Calculated properties

LAK on r2SCAN geometries gives an In atom (bonded to 5 O; 3.86 Å from the defect) at an O vacancy holding one H (charge -1; as H on metal; the missing O was bonded to 2 Ga and 1 Zn; nearest metals Ga at 1.6 Å, Zn at 1.7 Å, Ga at 1.9 Å, Ga at 2.9 Å and Zn at 3.4 Å) in amorphous oxide with a metal composition of In:Ga:Zn = 1:3:2 (remark: such values missed their lab check, which had only other elements; a learned potential made the glass; it may ionize in a larger cell; metals trap two of the electrons, and in HSE06 such forms are almost never as stable as charge +1) a ¹¹⁵In NQCC (C_Q) of 267 MHz.
r²SCAN gives a Zn atom (bonded to 4 O; 3.34 Å from the defect) at an O vacancy (charge +2; the missing O was bonded to 4 Zn; nearest metals Zn at 2.2 Å, Zn at 2.6 Å, Zn at 2.8 Å, Ga at 3.1 Å and Zn at 3.3 Å) in amorphous gallium zinc oxide with an atomic Ga:Zn ratio of 1:2 (remark: not checked against measurements; a learned potential made the glass; includes a lasting rearrangement of the glass; without the cell's charged background, about 0.2 eV higher per unit of positive charge; with the core hole its sign may differ) an initial-state Zn 1s binding energy relative to the average for zinc in the defect-free film of -0.06 eV and a Zn 1s binding energy shift in the initial-state approximation, relative to the same atom without the defect of 0.00 eV.
r2SCAN ΔSCF on r2SCAN+rVV10 geometries predicts that a surface Cu atom (bonded to 9 Cu, and to C of the adsorbate; 0.1 Å above the adsorbate-free surface's top heavy atom; one of 3 alike) beside the adsorbed product of the step CoCp(CO)2 → Co(C5H5)(CO)* + CO* on clean Cu(111) (adsorbed at a surface density of 1.14 × 10¹⁴ per cm²) (remark: its lab check passed, but had no case like this; not fully relaxed in its magnetic state; the product may have lower forms) has an EB(Cu 2p3/2) (EF = 0, calibrated to one experimental line) of 933.02 eV, a Cu 2p3/2 binding energy shift relative to the substrate peak of 0.21 eV, a Cu 2p3/2 BE shift from the substrate line (initial-state part only) of 0.30 eV and a final-state term of ΔEB(Cu 2p3/2) relative to the substrate peak of -0.09 eV.
r2SCAN+rVV10 gives the etch step *GaF2 + HF(g) → *GaF2-F + H (on 1 As), where F is shared with Ga (HF splitting its H-F bond; once the site has reacted with 2 HF) on bare (110) surface of GaAs (1.35 nm² surface cell) (remark: its k-points omit Γ, so the gap may be too wide) a highest occupied level of the slab relative to the vacuum level before reaction of -6.06 eV and a lowest unoccupied level of the slab relative to the vacuum level before reaction of -4.32 eV.